OH-terminated amorphous InGaZnO₄ (6.9 OH nm⁻²), surface Zn atom (bonded to 4 O; 2.6 Å below the adsorbate-free surface's top heavy atom) beside the adsorbed product of the step O-H* + O-Mg(C5H5)* → (O)2Mg* + CpH (earlier: MgCp2 binds at O-H and loses Cp as CpH), adsorbed at an areal density of 0.86/nm²
functional: r²SCAN on r²SCAN+rVV10 geometries
remark: one small patch, and a learned potential made the glass; the surface is metastable, as it has a lower form; the product may have lower forms
Q_Bader of Zn (ground state): 1.30 e
atoms-in-molecules (AIM) charge on Zn with the core vacancy present and its charge counted: 1.89 e

wurtzite ZnO in P63mc, N on O's site next to S on O's site, charge -1
functional: r2SCAN
Bader atomic charge at a single Zn site (distance to defect centre: 1.2 Å): 1.11 e
Zn Bader charge averaged over 2 atoms located 2.5 Å from the center of the defect: 1.20 e
Bader atomic charge at a single Zn site (distance to defect centre: 2.7 Å): 1.18 e
Bader atomic charge at a single Zn site (distance to defect centre: 2.8 Å): 1.19 e
O Bader charge averaged over 2 atoms located 2.9 Å from the center of the defect: -1.27 e
Bader atomic charge at a single Zn site (distance to defect centre: 3.4 Å): 1.19 e